Calculated properties

compound & case & functional & remark & E$_B$(Zn 2p3/2) − E$_B$(substrate Zn 2p3/2) [eV] & initial-state Zn 2p3/2 chemical shift referenced to the substrate signal [eV] \\
\hline
hydroxylated wurtzite ZnO(0001), with 5.6 bridging OH per nm² & surface Zn atom (bonded to 3 O, and to O of the adsorbate; 1.5 Å below the adsorbate-free surface's top heavy atom) beside the adsorbed product of the step O-Sn(iPr)(NMe2)2* + H2O → O-Sn(iPr)(NMe2)(OH)* + HNMe2 (earlier: Sn(iPr)(NMe2)3 binds at O-H and loses NMe2 as HNMe2), coverage 0.92 per nm² & r2SCAN ΔSCF on r2SCAN+rVV10 geometries & its lab check passed, but had no case like this; the slab has an unscreened polarization field; the slab's own field lowers the top's lines by roughly 0.2 eV against the substrate's; the product may have lower forms & -0.08 & -0.16 \\